First-principles data

## WCu [P4/mmm, no. 123]
r2SCAN results
density of states within about 0.2 eV of the Fermi energy: 0.821 states/eV per atom
average Fermi velocity: 4.870 10⁵ m/s
ħω_p (directional average): 7.237 eV
intraband plasma frequency ωp (E ∥ ab): 7.977 eV
ħω_p,c: 5.467 eV
product of resistivity and electron mean free path, averaged over directions: 6.124 10⁻¹⁶ Ω m²

## LaSc2In [P4/mmm, no. 123], fixed LaY2In cell
r2SCAN results
density of states within about 0.2 eV of the Fermi energy: 1.129 states/eV per atom
average Fermi velocity: 2.483 10⁵ m/s

## Nb2IrPt5 [I4/mmm], -3% uniaxial strain along [100]
BEEF-vdW results
density of states within about 0.2 eV of the Fermi energy: 0.992 states/eV per atom
ΔE vs. the undeformed cell: 15.42 meV/atom
axial stress under uniaxial loading (tensile positive): -10.90 GPa

## PtZn2Al [P6_3/mmc, no. 194]
BLYP results
density of states within about 0.2 eV of the Fermi energy: 0.214 states/eV per atom

## CoZn [Pm-3m, no. 221]
LAK results
density of states within about 0.2 eV of the Fermi energy: 1.518 states/eV per atom
average Fermi velocity: 2.732 10⁵ m/s
spin polarization P close to the Fermi level: -81.35 %

## Lu2ZrInO [P4/mmm, no. 123]
HSEsol+SOC results
density of states within about 0.2 eV of the Fermi energy: 0.527 states/eV per atom

## NbPt3 [Pm-3m, no. 221]
PBEsol results
density of states within about 0.2 eV of the Fermi energy: 1.341 states/eV per atom
average Fermi velocity: 2.552 10⁵ m/s
G_VRH: 89.65 GPa
Young's modulus E in the Hill approximation: 242.9 GPa
C11: 383.3 GPa
C12: 226.6 GPa

## face-centered cubic Pd, ε_[110] = +3.6%, uniaxial
vdW-DF3-opt1 results
density of states within about 0.2 eV of the Fermi energy: 2.178 states/eV per atom
average Fermi velocity: 2.959 10⁵ m/s

## NbTiCN [P-6m2, no. 187]
r2SCAN results
density of states within about 0.2 eV of the Fermi energy: 0.440 states/eV per atom

## C15 NbCr2 [Fd-3m]
HISS+SOC results
density of states within about 0.2 eV of the Fermi energy: 0.558 states/eV per atom

## Cu2ZnSnSe3Te [Cm, no. 8], +1.2% isotropic strain within the (001) plane
TM results
density of states within about 0.2 eV of the Fermi energy: 0.060 states/eV per atom

## V6IrGa [Pm-3, no. 200]
r2SCAN results
density of states within about 0.2 eV of the Fermi energy: 0.879 states/eV per atom

## TiWGe2Si2 [C2, no. 5]
r2SCAN results
density of states within about 0.2 eV of the Fermi energy: 0.301 states/eV per atom
ħω_p (directional average): 2.846 eV
product of resistivity and electron mean free path, averaged over directions: 25.72 10⁻¹⁶ Ω m²

## YMnSi [P4/nmm, no. 129]
PBEsol results
density of states within about 0.2 eV of the Fermi energy: 0.808 states/eV per atom
spin polarization P close to the Fermi level: -39.72 %
largest on-site spin moment: 1.937 Bohr magnetons

## WTi2VC4 [Pmm2, no. 25], fixed WMo2VC4 cell
r2SCAN results
density of states within about 0.2 eV of the Fermi energy: 0.797 states/eV per atom

## Nb2WAl [Fm-3m]
LDA (VWN) results
density of states within about 0.2 eV of the Fermi energy: 1.114 states/eV per atom
average Fermi velocity: 2.744 10⁵ m/s